First-principles data

HfTa2Mo2WC6 (Pm) was studied in DFT-LDA (remark: doubtful: it includes the strain energy of another functional's geometry), where its energy of mixing from HfTa2Mo3C6 and HfTa2W3C6 in the Pm structure equals -2.359 meV/atom.